First-principles data

## zirconium molybdenum nitride ZrMoN<sub>2</sub> [P-6]
DFT (r2SCAN) results
ρ<sub>calc</sub>: 7.601 g/cm3
mean NN distance: 2.100 Å
unit cell dimension a: 5.274 Å
c: 5.854 Å
first-shell ⟨d⟩ at the Mo site: 2.119 Å

## C<sub>2</sub>H<sub>6</sub>N<sub>4</sub>Se<sub>2</sub> [P2<sub>1</sub>/c], at 1.5 GPa
PET-MAD-S 1.6+D3(BJ) (machine-learned potential) results
remark: without LO-TO splitting
highest Γ-point phonon frequency: 3316 cm^-1